First-principles data

Task: estimate the rev-vdW-DF2 result for AlH2(CH3CH(CH3)O) on the Al-termination of Al3Ti(110) (remark: this method missed its lab check).
Answer: E_ad (negative = bound) -2.38 eV and reaction energy to form it from solid aluminum and gaseous CH4, H2O and H2 -0.18 eV

Task: estimate the CCSD(T)//ωB97X-D3(BJ) result for dissociative electron attachment to gas-phase HCHO yielding CH2⁻ + O (remark: not checked against measurements).
Answer: thermodynamic threshold (T = 0 K) 6.98 eV

Task: estimate the PBEsol on rescaled r²SCAN geometries result for a freestanding (110) thin film (t = 3.01 nm) of cubic cobalt disilicide [Fm-3m] (d = 16 ML, current parallel to [1-10], T = 300 K) (remark: not checked against measurements).
Answer: width-normalised ballistic conductance for a chemical potential shift of -0.2 eV 30.2 G₀/nm, width-normalised ballistic conductance for a chemical potential shift of -0.1 eV 28.6 G₀/nm, width-normalised ballistic conductance for a chemical potential shift of +0.1 eV 26.3 G₀/nm and width-normalised ballistic conductance for a chemical potential shift of +0.2 eV 24.5 G₀/nm

Q: What does ωB97M-V without VV10//ωB97X-D3(BJ) give for gaseous Ir(CO)(N2) (name: carbonyl(dinitrogen)iridium)?
A: The permanent dipole moment is 2.19 D.

Q: What does r²SCAN+rVV10 give for the reaction Si-O + H2 → Si-H + H-O of one molecule with one Si-O bond in PSG with a cation fraction P/(P + Si) of 1/9 (model Si32P4O74) (site selected as typical, Si–O distance 1.62 Å, first shell of 4 O for the attacked Si and 2 Si for the leaving O, Si–O–Si = 137°) (remark: this method missed its lab check on reaction energies; the glass is a bond-switching model)?
A: The Gibbs free energy of reaction at 25 °C with each gas at 1 bar is 1.64 eV, the Gibbs free energy of reaction at 400 °C with each gas at 1 bar is 2.13 eV and the Gibbs free energy of reaction at 900 °C with each gas at 1 bar is 2.79 eV.

Q: What does PBEsol ΔSCF on r²SCAN+rVV10 geometries give for a surface Si atom (bonded to H, Si and Ge, and to C of the adsorbate; level with the adsorbate-free surface's top heavy atom) beside reacted AlEt3 (split into C4H10Al (on Ge) and C2H5 (on Si)) on Si0.5Ge0.5(100)-(2×1) slab whose dimer atoms each carry one H (coverage 0.82 × 10¹⁴ cm⁻²) (remark: its lab check passed, but had no case like this; one random arrangement of the alloy; other products may be lower)?
A: The Si 2p3/2 XPS peak position on a binding-energy scale zeroed at the adsorbate-free surface's vacuum level and calibrated with one measured line is 104.48 eV and the Si 2p3/2 BE shift from the substrate signal is 0.40 eV.

Q: What does r²SCAN+rVV10 give for a slab model of the orthorhombic Pca21 HfO2 (010) surface (free-standing, 6 cation layers) (polar axis ∥ c, 2 O_ads (peroxide)/26 Å² on each face) (remark: not checked against measurements)?
A: The ratio of mid-film to bulk polar displacement along the bulk polar direction is 93 %, the magnitude of the in-plane relative cation–anion displacement in the middle of the slab is 0.267 Å and the out-of-plane polar displacement of cations relative to anions at the film centre (magnitude) is 0.004 Å.

Q: What does a mean-field microkinetic model on r²SCAN+rVV10//rev-vdW-DF2 (worse than guessing on published processes) give for thermal ALD of TiAl on Al-terminated γ-TiAl(110) from Ti(N(CH3)2)4, then Al(CH3)3 (doses: 10 Pa for 2 s then 100 Pa for 10 s, with 5 s purges) (remark: this model missed its lab check; the model has no sink for the precursor's carbon, so any that stays limits growth; saturation is unsure, as dense layers rebuild the surface; the slab's lower magnetic state isn't used; no growth of TiAl, with solid TiC favoured; that may be false, as this functional puts deposition too far uphill; not yet steady)?
A: The net areal density of Al atoms added per cycle at 100 °C is 0.00 atoms/nm², the net areal density of Ti atoms added per cycle at 100 °C is 0.00 atoms/nm², the net areal density of Al atoms added per cycle at 200 °C is 0.053 atoms/nm² and the net areal density of Ti atoms added per cycle at 200 °C is 0.00 atoms/nm².